Simulation summary

HSE06 (partly with r2SCAN force constants) + T-matrix and Boltzmann transport gives $\mathrm{Ti_{Si}}$ in 4H-silicon carbide [P6$_3$mc] (4H, Si(k) site, neutral charge state, defect concentration 1×10²⁰ cm⁻³, directionally averaged) (remark: the same calculation in r2SCAN missed its lab check; from a small supercell, whose images affect the defect strongly) a κ$_L$ (300 K, defect mass perturbation only) of 351 W/m·K and a phonon thermal conductivity at 300 K with defect-induced force-constant changes but no mass difference of 308 W/m·K.